First-principles data

crystal  symmetry  system  theory  remark  result
Li2TaNbO6  R3  +1.6% uniaxial strain along [1-100]  PBEsol  -  unit-cell parameter a 5.196 Å; unit-cell parameter c 13.74 Å; calculated density 6.006 g/cm³; mean nearest-neighbour (NN) spacing 1.932 Å; shortest bond length from Li to its first coordination sphere 2.038 Å; longest Li bond length in the first coordination shell 2.307 Å
ordered Ge0.375Si0.625  Cm, #8  +3% uniaxial strain along [100]  PBE  -  hole effective mass mh* harmonically averaged over directions 0.164 m_0
AlMoRu2  Fm-3m, #225  -  r2SCAN  -  E_f -0.36 eV atom⁻¹
LaBiFe2O6  R3  spins ferromagnetic  revTPSS  doubtful: it includes the strain energy of another functional's geometry  E_f -1.78 eV atom⁻¹
HfNbO8Ti2  Pm, #6  +2.4% shear strain between [100] and [010]  PBE  -  maximum local spin moment 0.282 μB; strain energy 2.045 meV/atom; shear stress 2.327 GPa
B3CoO7Sr  Cmme, #67  -  PBE+U  -  E_f -2.69 eV atom⁻¹
chalcopyrite CuInSe2  -  +2.25% shear strain between [100] and [001]  r2SCAN  -  mean nearest-neighbour (NN) spacing 2.470 Å; shortest bond length from Cu to its first coordination sphere 2.420 Å; longest Cu bond length in the first coordination shell 2.427 Å
tetragonal O7Ru2Sr3  -  -  MACE-MPA-0 (machine-learned potential)  -  E_f -2.09 eV atom⁻¹
ordered Sn2.5Ge0.5C2  Imm2, #44  -  PBEsol+D3(BJ)  doubtful: the k-mesh, or the interpolation on it, may be too coarse  near-Fermi-level density of states (DOS, window half-width ≈ 0.2 eV) 0.068 states/eV per atom
Al2NP  P3m1, #156  at 6 GPa  HSEsol  -  computed smallest valence-to-conduction band gap at the same k-point 0.183 eV
Cu2Sc  I4/mmm, #139  -  PBE  -  unit-cell parameter a 3.299 Å; unit-cell parameter c 8.342 Å; calculated density 6.294 g/cm³; mean nearest-neighbour (NN) spacing 2.686 Å
SSeTi  -  atomically thin sheet  r2SCAN  -  near-Fermi-level density of states (DOS, window half-width ≈ 0.2 eV) 0.128 states/eV per atom
AgAlCu  Imma, #74  -  PET-MAD-S 1.6 (machine-learned potential)  -  volume 15.5 Å³ per atom
TaNbO5  Pmc21  -  PET-MAD-S 1.6 (machine-learned potential)  -  volume 17.9 Å³ per atom
hexagonal Ge2Sb2Te5  -  +2% uniaxial strain along [11-20]  optB88-vdW  -  volume 32.1 Å³ per atom
MnNi  P-6m2  -  LDA  not the ground state; doubtful  near-Fermi-level density of states (DOS, window half-width ≈ 0.2 eV) 1.448 states/eV per atom; average Fermi velocity 2.778 10⁵ m/s